Computed values

## Al5Si in P-62m
r²SCAN results
real part of the dielectric constant at a wavelength of 633 nm: -66
optical dielectric constant (imaginary part, 633 nm): 22

## La2CoAl8 in P4/mmm
r²SCAN results
real part of the dielectric constant at a wavelength of 633 nm: 1.7
optical dielectric constant (imaginary part, 633 nm): 29

## HgAu4P10 in R3m, rhombohedral
r²SCAN results
real part of the dielectric constant at a wavelength of 633 nm: 12
optical dielectric constant (imaginary part, 633 nm): 8.1

## Zn4PtLa in Pmma, orthorhombic
r²SCAN results
real part of the dielectric constant at a wavelength of 633 nm: -1.2
optical dielectric constant (imaginary part, 633 nm): 18

## Ga2AuTi in P4/mmm, tetragonal
r²SCAN results
real part of the dielectric constant at a wavelength of 633 nm: 4.4
optical dielectric constant (imaginary part, 633 nm): 19

## InAu4Cu4 in I4/m, tetragonal
r²SCAN results
real part of the dielectric constant at a wavelength of 633 nm: -11
optical dielectric constant (imaginary part, 633 nm): 7.5

## Zn2Au8Pt in C2/m, monoclinic
r²SCAN results
real part of the dielectric constant at a wavelength of 633 nm: -11
optical dielectric constant (imaginary part, 633 nm): 10

## Mg4Rh3Au in R-3m
r²SCAN results
real part of the dielectric constant at a wavelength of 633 nm: -9.3
optical dielectric constant (imaginary part, 633 nm): 19

## ThOs2Ge2 in I4/mmm
r²SCAN results
real part of the dielectric constant at a wavelength of 633 nm: 11
optical dielectric constant (imaginary part, 633 nm): 9.9

## GaIr2Ca8 in C2/m, monoclinic
r²SCAN results
real part of the dielectric constant at a wavelength of 633 nm: -4.7
optical dielectric constant (imaginary part, 633 nm): 13

## In3RuY3Si2 in P-62m, hexagonal
r²SCAN results
real part of the dielectric constant at a wavelength of 633 nm: 11
optical dielectric constant (imaginary part, 633 nm): 18

## Ti4C3Sb in P63/mmc
r²SCAN results
real part of the dielectric constant at a wavelength of 633 nm: -1.3
optical dielectric constant (imaginary part, 633 nm): 16

## VNaSe2 in R-3m, rhombohedral
r²SCAN results
real part of the dielectric constant at a wavelength of 633 nm: 9.1
optical dielectric constant (imaginary part, 633 nm): 3.9

## In3AgLa in I4mm, tetragonal
r²SCAN results
real part of the dielectric constant at a wavelength of 633 nm: -3.2
optical dielectric constant (imaginary part, 633 nm): 24

## Cu3LaSr in Cmcm, orthorhombic
r²SCAN results
real part of the dielectric constant at a wavelength of 633 nm: -9.3
optical dielectric constant (imaginary part, 633 nm): 8.7

## Bi2Ni3 in P-3m1, trigonal
r2SCAN+rVV10 results
real part of the dielectric constant at a wavelength of 633 nm: -3.9
optical dielectric constant (imaginary part, 633 nm): 16

## In3AgZr12 in P4/mmm, tetragonal
r²SCAN results
real part of the dielectric constant at a wavelength of 633 nm: -6.1
optical dielectric constant (imaginary part, 633 nm): 19

## ordered BaCuSb0.5As0.5 in P-6m2, hexagonal
r2SCAN+rVV10 results
real part of the dielectric constant at a wavelength of 633 nm: 11
optical dielectric constant (imaginary part, 633 nm): 14

## InIr6Ti5 in Cmmm, orthorhombic
r²SCAN results
real part of the dielectric constant at a wavelength of 633 nm: 16
optical dielectric constant (imaginary part, 633 nm): 29

## In3Cu3Ba in Pmmn, orthorhombic
r²SCAN results
real part of the dielectric constant at a wavelength of 633 nm: -8.7
optical dielectric constant (imaginary part, 633 nm): 13

## AgCu4Pd5 in P4/mmm, tetragonal
r²SCAN results
real part of the dielectric constant at a wavelength of 633 nm: -8.1
optical dielectric constant (imaginary part, 633 nm): 19

## Ti2Rh3Zn2 in C2/m
r²SCAN results
real part of the dielectric constant at a wavelength of 633 nm: 8.4
optical dielectric constant (imaginary part, 633 nm): 22

## SnPdLa in Pnma, orthorhombic
r²SCAN results
real part of the dielectric constant at a wavelength of 633 nm: 5.5
optical dielectric constant (imaginary part, 633 nm): 14

## Co2CaAsP in I4mm, tetragonal
r²SCAN results
real part of the dielectric constant at a wavelength of 633 nm: 0.85
optical dielectric constant (imaginary part, 633 nm): 16